Computed values

formula & space group & method & calculated minimum direct energy gap [eV] \\
\hline
ReAlGe & P4/nmm, no. 129 & r2SCAN & 1.00 \\
LuCu$_{2}$O$_{4}$ & I4$_{1}$/a, no. 88 & r2SCAN+U & 0.65 \\